{"formula": "Y3Rh2Ag", "sg": "P4/mmm, tetragonal", "case": "(001)-plane biaxial strain: -1.5%", "xc": "HSE06", "remark": "doubtful", "density of states within about 0.2 eV of the Fermi level [states/eV per atom]": 0.635, "energy relative to the unstrained cell [meV/atom]": 4.972}
{"formula": "Pd4Zn2AgSn", "sg": "P4/mmm, tetragonal", "xc": "r2SCAN+SOC", "density of states within about 0.2 eV of the Fermi level [states/eV per atom]": 0.388}
{"formula": "L12 TiPd3", "sg": "Pm-3m, cubic", "case": "(111)-plane biaxial strain: -0.75%", "xc": "HISS", "remark": "doubtful: the average over energy may be far from the value at the Fermi level itself, and can even change the other way", "density of states within about 0.2 eV of the Fermi level [states/eV per atom]": 0.287}
{"formula": "Ta4SnC2As", "sg": "P-6m2", "xc": "GGA-PBEsol", "density of states within about 0.2 eV of the Fermi level [states/eV per atom]": 0.403, "shear modulus (Hill average) [GPa]": 97.88, "Young's modulus (Hill average) [GPa]": 253.3, "elastic constant C11 [GPa]": 307.6, "elastic constant C12 [GPa]": 109.3, "elastic constant C13 [GPa]": 179.1}
{"formula": "Mn2CoGa", "sg": "F-43m", "case": "+1.2% biaxial strain in the (001) plane", "xc": "mBEEF", "density of states within about 0.2 eV of the Fermi level [states/eV per atom]": 0.351, "mean Fermi velocity [10⁵ m/s]": 5.048, "spin polarisation near the Fermi level [%]": 30.71, "largest spin moment on one atom [μB]": 3.643, "energy relative to the unstrained cell [meV/atom]": 1.354, "mean in-plane stress, positive in tension [GPa]": 0.707}
{"formula": "Ti3AuZn2", "sg": "P4mm", "xc": "vdW-DF3-opt1", "density of states within about 0.2 eV of the Fermi level [states/eV per atom]": 0.660}
{"formula": "MgNi2Sb", "sg": "Fm-3m, cubic", "xc": "optB88-vdW", "density of states within about 0.2 eV of the Fermi level [states/eV per atom]": 0.446, "mean Fermi velocity [10⁵ m/s]": 5.926}
{"formula": "Ca2HfZrP4", "sg": "P2/m, monoclinic", "case": "in the Sr2HfZrP4 lattice", "xc": "PBEsol+U", "density of states within about 0.2 eV of the Fermi level [states/eV per atom]": 0.148}